First-principles data

MgCd$_5$Se$_3$Te$_3$ in P3m1, #156, -0.5% uniaxial strain along [0001] by DFT-PBEsol -> volume 31 Å³/atom
LaOBiS$_2$ in P4/nmm, #129, +0.75% uniaxial strain along [110] by PBE+D3(BJ) -> mean transverse strain -0.187 %